Calculated properties

1. AlPO4 (space group P21), (001) surface, 9.0 Å film: PBE calculated direct band gap 3.883 eV
2. PtCuAl₄ (space group I422, No. 97): LDA (remark: doubtful) density of electronic states g(E) within roughly 0.2 eV on either side of the Fermi level 0.392 states/eV per atom
3. BN (space group P6̄m2, No. 187), nanosheet, 2-layer: rVV10 (remark: doubtful) E_vac − E_VBM 5.89 eV
4. Cs₂H₄AsPO₈ (space group Pm, No. 6): HSE06 (remark: doubtful: it includes the strain energy of another functional's geometry) ΔE_mix vs. P21/m CsH₂PO₄ and P21/m CsH₂AsO₄ 2.343 meV atom⁻¹
5. (001)-oriented Pt₂Pd₃ surface (space group Immm, No. 71), slab thickness = 13.9 Å: PBEsol work function 4.94 eV
6. (0001)-oriented Y₂O₃ surface (space group R3̄c, No. 167), slab thickness = 14.9 Å: PBEsol average nearest-neighbor distance 2.179 angstrom, vertical distance between the film's topmost and bottommost nuclei 13.57 angstrom, shortest nearest-neighbor distance 2.054 angstrom
7. CdSnP2 (space group P3m1), (11-20) surface, 8.3 Å film: PBEsol E_vac − E_VBM 5.13 eV
8. CaPbHfTiO₆ (space group Pm, No. 6): PBEsol volumetric mass density 7.200 g/cm3, average nearest-neighbor distance 2.018 angstrom, unit-cell edge length a 4.196 angstrom, b-axis length 3.964 angstrom, c-axis length 7.900 angstrom, β (conventional cell) 90.00 degrees